Calculated properties

crystal, system, theory, remark, ΔE vs. the undeformed cell [meV atom⁻¹], uniaxial stress σ (positive in tension) [GPa]
tetragonal BaTiO3, +2% uniaxial strain along [100], rigid-ion Morse (force field), doubtful, 1.991, 2.441